First-principles data

With ωB97M(2)//PBE0-D3(BJ), we obtain for the gas-phase reaction InMe3(SMe2) → InMe3 + Me2S (remark: this method missed its lab check) a DH_298 (bond dissociation enthalpy) of 55.3 kJ mol⁻¹.

With ωB97M-V//PBE0-D3(BJ), we obtain for the gas-phase reaction LuCl3 → LuCl2 + Cl (remark: not checked against measurements) a DH_298 (bond dissociation enthalpy) of 509.4 kJ mol⁻¹, a Δ_rG (298 K, 1 bar) of 469 kJ mol⁻¹, a Δ_rG (500 K, 1 bar) of 440 kJ mol⁻¹ and a Δ_rG (700 K, 1 bar) of 411 kJ mol⁻¹.

Calculations on the gas-phase reaction LaCp2I → LaCp2 + I with CCSD(T)//PBE0-D3(BJ) (remark: not checked against measurements; a large T1 diagnostic) yield a DH_298 (bond dissociation enthalpy) of 402.0 kJ mol⁻¹.

Calculations on the gas-phase reaction MoCl5(NHMe2) → MoCl5 + HNMe2 with r2SCAN-D4//PBE0-D3(BJ) (remark: this method missed its lab check) yield a DH_298 (bond dissociation enthalpy) of 109.8 kJ mol⁻¹.